| compound | system | theory | remark | binding energy (positive if bound) relative to a free Cl atom (charge 0 before and after) [eV] | binding energy (positive if bound) relative to a free Cl atom (Fermi level at the VBM of In0.5Ga0.5As) [eV] | binding energy (positive if bound) relative to a free Cl atom (Fermi level at mid-gap of In0.5Ga0.5As) [eV] | binding energy (positive if bound) relative to a free Cl atom (Fermi level at the CBM of In0.5Ga0.5As) [eV] |
|---|---|---|---|---|---|---|---|
| As dangling bond (backed by one Al, one Ga and one In) with added Cl near the interface of Al2O3 on As-terminated In0.5Ga0.5As(001) | depth 1.1 Å in the In0.5Ga0.5As, upper As-terminated (001) face against Al2O3, interface 1 | HISS | one site in one model; the site was built around H, so may be tight; a lower structure may be missing; the passivant doesn't stay bonded at the defect; the defect moves or rebonds away from this site; not checked against measurements | 3.59 | 2.92 | 3.34 | 3.53 |